## bare (111) face of copper, reaction AlMe2(OiPr) → C5H12AlO* + H* (by C-H scission; AlMe2(OiPr) = isopropoxodimethylaluminium) at a full inhibitor layer of acetic acid (bound by AcOH → C2H3O2* + ½ H2; 6.7 per nm²), less one molecule per cell,, in-plane cell area 1.48 nm²
r2SCAN+rVV10 results
remark: the inhibitors move aside, over an unknown barrier
length of the reacting C–H bond in the transition-state structure: 1.91 Å
length of the reacting H–Cu bond in the transition-state structure: 1.64 Å
length of the reacting C–Cu bond in the transition-state structure: 2.05 Å

## Al(acac) adsorbed on Co(0001), acac: acetylacetonate
rev-vdW-DF2 results
total net Bader charge summed over the adsorbate atoms: 0.90 e
ΔΦ_ads at an area of 0.85 nm² per adsorbate: -1.50 eV
ω_max of the adsorbate (harmonic): 3119 cm-1

## fourth transition state in the aqueous cleavage of the Si-N bond of Si(NHSiH3)2(NH2)-NHSiH3 (a cluster model of silicon nitride) by HF2⁻, 3 further explicit waters, etchant at 1 mol/L, associative path; at this point: Si-N breaks
ωB97M-V/SMD//B3LYP-D4 results
Si–N(leaving group) Wiberg bond index: 0.17
partial charge on the central Si from IAO population analysis: 1.80 e
q_IAO(leaving N): -1.00 e

## gas-phase dissociative ionization e⁻ + V(iPr)Cl3 → VCl3 + iPr⁺ + 2 e⁻
PBE0-D3(BJ)//ωB97X-D3(BJ) results
remark: not checked against measurements
thermochemical reaction threshold ΔE(0 K): 8.95 eV

## ferroelectric Pca2_1 ZrO2(001) film sandwiched between Cu(111) electrodes under short-circuit conditions, 8 cation planes thick, fcc Cu strained to fit the film, abrupt single-domain model, polarization counted from cubic fluorite, planes counted from the interface that the polarization points away from
r2SCAN+rVV10 results
remark: not checked against measurements
layer-resolved density of states at EF for cation layer 1: 0.034 per eV per cation
layer-resolved density of states at EF for cation layer 2: 0.0018 per eV per cation
layer-resolved density of states at EF for cation layer 3: 0.00012 per eV per cation
layer-resolved density of states at EF for cation layer 4: 1.1e-05 per eV per cation
layer-resolved density of states at EF for cation layer 5: 3.7e-05 per eV per cation
layer-resolved density of states at EF for cation layer 6: 0.00052 per eV per cation

## adsorbed SiI4 on the NH-terminated TiN(111) surface, with NH groups occupying all of the next N positions, non-dissociative adsorption, θ = 1.08 nm⁻²
r2SCAN+rVV10 results
remark: not checked against measurements; an idealized termination
E_ads (negative for stable adsorption): -0.80 eV

## ZnO in P63mc, Ga on Zn's site at the prismatic stacking fault on (11-20), with a shift of 1/2[1-101], charge +1
PBEsol on r2SCAN geometries results
remark: not checked against measurements
segregation energy at the site closest to the fault plane (negative = bound): 0.040 eV
E_seg at the most stable site near the fault, negative for binding: -0.076 eV

## Sr-doped polar orthorhombic HfO2 (Pca2₁) with Sr on 9.38% of cation sites and charge-compensating vacancies on 4.69% of O sites, stress-free, Hf29Sr3O61 SQS supercell, one configuration
r2SCAN meta-GGA results
remark: not checked against measurements; the polar phase is strongly distorted
mean electronic dielectric constant: 4.52

## interstitial Ru in Si-rich a-SiN:H (13 at.% H), in charge state 0, mean value across supercells
PBEsol on r2SCAN geometries results
remark: not checked against measurements; the glass is a bond-switching model
activation barrier for moving 10 Å from the ground-state site: 4.01 eV

## tungsten in Im-3m, substitutional silicon
PBEsol on r2SCAN geometries results
remark: not checked against measurements
dissolution energy of Si, referenced to bulk Si: 0.21 eV

## an adlayer of atomic N on Si-terminated MnP-type RhSi(011) (axes b < a < c), 1.58 nm² cell
r2SCAN+rVV10//rev-vdW-DF2 results
remark: not checked against measurements; the surface itself rearranges; at best metastable in rev-vdW-DF2; lies above a mixture of thinner and denser layers in rev-vdW-DF2; the program warned about an electronic state
adlayer formation energy per adsorbate at 13.3/nm², with gas-phase N2 as the reference state: 0.64 eV

## ordered PbZr0.5Ti0.5O3 in R3m, aluminum interstitial
r2SCAN with HSE06 band edges results
remark: not converged with the cell's size; a lower state may be missing; the host's gap is unsure; the carriers probably lie mostly on the host's atoms
(3+/+) transition level above the valence band: 3.25 eV
(3+/+) transition level below the conduction band: 0.63 eV

## Si2N2O in Cmc21, N on O's site, charge +1, spin 1, about Cs symmetry, nucleus: N with 3 Si at 1.70 to 1.74 Å, 2.71 Å from the atom with the most spin, mean of 2 alike
r2SCAN on HSE06 geometries results
remark: HSE06, which gave the structure, may spread the hole too far
¹⁴N NQCC: -1.61 MHz
Voronoi atomic spin population ρ: 0.087 electrons

## gaseous SnFCl3, name: trichlorofluorotin
binary-encounter-Bethe (BEB) theory on Hartree-Fock orbitals with an ωB97M-V threshold results
remark: not checked against measurements
total electron impact ionisation cross-section at 15 eV: 0.700 Å²
total electron impact ionisation cross-section at 20 eV: 3.52 Å²
total electron impact ionisation cross-section at 30 eV: 7.68 Å²
total electron impact ionisation cross-section at 50 eV: 11.3 Å²
total electron impact ionisation cross-section at 70 eV: 12.1 Å²
total electron impact ionisation cross-section at 100 eV: 11.9 Å²

## wurtzite-structure AlN alloyed with La at 25% cation-site occupancy, La atoms filling entire columns along c, free of stress, Al36La12N48 per cell, easiest unconstrained route found for 180° polarization switching in 48 formula units
r2SCAN+rVV10 results
volume per cation at the transition state: 25.42 Å3
c/a (TS): 1.622
calculated band gap Eg (at the transition state): 2.25 eV

## amorphous mixed oxide of indium, gallium and zinc in the atomic proportions 1:4:1, O atom (bonded to 1 In, 1 Ga and 1 Zn; 2.52 Å from the defect) at an O vacancy holding two H (charge 0; as two H on metals; the missing O was bonded to 3 Ga; nearest metals Ga at 1.8 Å, Ga at 2.0 Å, Ga at 2.4 Å, Ga at 2.8 Å and Zn at 3.2 Å)
HSE06 on r2SCAN geometries results
remark: such values missed their lab check; a learned potential made the glass
electric quadrupole coupling constant C_Q of the O-17 nucleus: 5.52 MHz